At the HSE03 level, Sb incorporated on the Ge sublattice (Sb_Ge) (5-fold site) in triclinic Na2Cu3Ge4O12 (P-1) (1 in every 8 substituted) (remark: not the ground state; doubtful: the cells may differ in a second way, such as a distortion that only some of them made, so their differences needn't come from the stated change) shows a calculated widest gap near the Fermi level of 0.979 eV and a calculated gap between filled and empty levels of 0.351 eV.

According to DFT (r2SCAN), S incorporated on the Se sublattice (S_Se) in tetragonal MgIn2Se4 (I-42m) (5% S substitution) has a calculated widest gap near the Fermi level of 1.562 eV and a calculated gap between filled and empty levels of 1.562 eV.